First-principles data

According to r2SCAN+rVV10, the reaction N-H* + Hf(MeCp)2Me(OMe) → N-Hf(MeCp)2Me* + MeOH (Hf(MeCp)2Me(OMe) = methoxo(methyl)bis(methylcyclopentadienyl)hafnium) at a full inhibitor layer of acetylacetone (enol) (bound by Hacac + NH2* → C5H7O2* + NH3; 3.4 per nm²), less one molecule per cell, on amorphous Si3N4 surface with 4.3 NH2 nm⁻² and 4.3 NH nm⁻² (surface cell area 1.16 nm²) (remark: a spectator ligand has slipped on or left its metal; one patch of a glass that a learned potential made; the slab has a lower form) has a QTAIM charge of the reacting N atom at the transition state of -1.74 e, a QTAIM charge of the reacting H atom at the transition state of 0.61 e, a QTAIM charge of the reacting Hf atom at the transition state of 2.31 e and a QTAIM charge of the reacting O atom at the transition state of -1.20 e.